formula & symmetry & system & functional & remark & result \\
\hline
Ni2Ga2Ge & P3m1 & - & r2SCAN & - & magnetic moment per atom 0.0 μB/atom \\
CdInAsS & R3m, rhombohedral & - & G0W0 from r²SCAN (with r²SCAN's spin-orbit coupling added) & - & calculated lowest direct energy gap at the G0W0 level including spin–orbit interaction 0.91 eV; calculated ΔEg (direct minus fundamental, SOC-corrected G0W0) 0.00 eV \\
IrCuGa3 & P3m1, trigonal & - & r2SCAN & - & D_calc 9.94 g/cc; ΔE vs. competing phases 4 meV/atom; E_coh 4.25 eV per atom; total DOS at the Fermi energy 0.20 per eV per atom \\
Zr5In7Ga5Sn3 & F222, orthorhombic & - & LDA & - & incompressibility 103 GPa \\
La8O8NS2F & P2/m, monoclinic & gap: HSE06 & the Bethe-Salpeter equation (on r²SCAN's bands) & - & BSE binding energy of the lowest singlet exciton 0.592 eV; total oscillator strength density of the lowest-lying bright exciton 0.12 per nm³; polarization-maximized oscillator strength of the lowest bright excitonic transition 0.4 per nm³; ΔEST 202.1 meV \\
KNaTa2O6 & R3m, rhombohedral & - & HSE06 & - & calculated band gap 3.8 eV \\
SrUPt2 & Pmmn, orthorhombic & - & r2SCAN & - & site magnetic moment (max.) 2.21 Bohr magnetons; magnetization 0.00 T; magnitude of the spin polarisation P at the Fermi energy 0.00 %; energetic preference for ferromagnetism over the lowest-lying alternative ordering -19 meV per magnetic atom \\
Ir2CuB & P63/mmc & (20-21) surface & r2SCAN & - & surface energy per unit area 2.2 J m⁻² \\
YTiGe & P4/nmm, tetragonal & (0 0 1) surface plane & r2SCAN & - & r2SCAN-calculated energy of nondissociative adsorption of CH4 -0.13 eV \\
Ba2Au12Ge7 & P-3, trigonal & - & r2SCAN & - & incompressibility 86 GPa \\
Er2Ru2Sn & C2/c, monoclinic & (1 1 -1) surface plane & r2SCAN & on (11−1), next to Er and Ru & energy barrier for N2 dissociation from the molecularly adsorbed state (r²SCAN) 1.00 eV; DFT-r2SCAN transition-state energy for bond cleavage in N2 -0.78 eV; adsorption energy ΔE_ads of N2 dissociated into neighboring fragments, calculated with r2SCAN -2.10 eV \\
ScWN3 & R3c, rhombohedral & - & r2SCAN & - & enthalpy of formation -1.1 eV per atom \\
Cs2Se3S & P2_1/c, monoclinic & - & r²SCAN+rVV10 & - & incompressibility 13 GPa \\
CsAg2I3 & Cmcm, orthorhombic & - & r2SCAN & - & donor level depth EC − ED (hydrogenic model) 55.9 meV; orbit radius of a donor electron in the hydrogenic model 13.5 Å; total (electronic + ionic) dielectric constant ε0 for screening of a point charge 10.7 \\
KPdNb7O19 & Pc & (010) surface & r2SCAN & - & IP 6.1 eV \\
RbSr2NF2 & P-3m1 & - & r2SCAN & - & r2SCAN electronic dielectric constant 3.48 \\
Rb2HfSI4 & P4/mmm, tetragonal & (1 1 0) surface plane, against: water & band alignment in G0W0 (on r²SCAN's bands) & from the mean of two faces 0.8 eV apart; about 1.2 eV less on a face of like energy; a learned potential puts a cut that couldn't be used 0.06 J/m² lower & depth of the G₀W₀ valence band maximum below the water oxidation level at pH 7 1.93 eV \\
BeAlGeN3 & P2_1, monoclinic & - & HSEsol & - & calculated band gap 5.3 eV \\
Ba2ScGaSnO3 & P4/nmm, tetragonal & - & r2SCAN & - & ΔE vs. competing phases 16 meV/atom; total DOS at the Fermi energy 0.06 per eV per atom \\
W2Be3Si & Cmcm, orthorhombic & (0 0 1) surface plane & r2SCAN & - & surface energy per unit area 2.5 J m⁻² \\
LiAlTa2WO10 & P-42_1m, tetragonal & - & r2SCAN & - & enthalpy of formation -2.9 eV per atom \\
Sr3CaSe4 & Cmmm, orthorhombic & - & the study of doping limits (r²SCAN+rVV10, against HSE06's band edges) & - & p-type pinning level E_pin − E_VBM -0.54 eV; n-type pinning energy below the CBM -1.21 eV; max(n-type doping limit below CBM, p-type doping limit above VBM) -0.54 eV \\
ScGaO3 & R-3, rhombohedral & - & r2SCAN & - & D_calc 5.08 g/cc; ΔE vs. competing phases 56 meV/atom; E_coh 5.99 eV per atom \\
PbMn4O7(SeO3) & P1, triclinic & - & r²SCAN+U+rVV10 & the magnetic order is undecided & magnetic moment per atom 0.1 μB/atom \\
Na2(NH3)2Te & C2/m & - & G0W0 with spin-orbit coupling & - & calculated band gap 3.8 eV \\
LiNd3CuHf(SO4)4(TeO3)4 & P1 & - & r²SCAN+U & - & shear elastic modulus 26 GPa; tensile modulus 65 GPa \\
Ba3HfO5 & P4/nmm, tetragonal & - & r2SCAN & - & D_calc 6.52 g/cc; E_coh 6.10 eV per atom \\
BaCaFe2O5 & P4/mmm & (211) surface & r²SCAN+U & - & surface energy per unit area 1.1 J m⁻² \\
LaCuSi & P6_3/mmc, hexagonal & - & r2SCAN & - & mean energy for a set of vacant lattice sites 2.08 eV \\
IrSb2 & Pa-3, cubic & (1 1 1) surface plane & r²SCAN+rVV10 & - & workfunction 4.7 eV \\
In3SbS2 & Pmn2_1, orthorhombic & - & r²SCAN+rVV10 & - & enthalpy of formation -0.4 eV per atom \\
NaAgZnGeO4 & I-4, tetragonal & - & HSE06 & - & calculated smallest direct gap 2.91 eV; calculated band gap with SOC 2.41 eV \\